DFT results

At the hybrid DFT (HSE06) level, InBi2AsTa4O16 in P1 (remark: doubtful: it includes the strain energy of another functional's geometry) shows a ΔH_mix relative to InBiTa2O8 (P-1) and BiAsTa2O8 (P-1) of 10.08 meV/atom.